First-principles data

compound, case, theory, remark, surface formation energy [J/m²]
(111)-oriented cuprite copper(I) oxide surface, 4.8 Å film, DFT-PBEsol, doubtful: it includes the strain energy of another functional's geometry, 1.10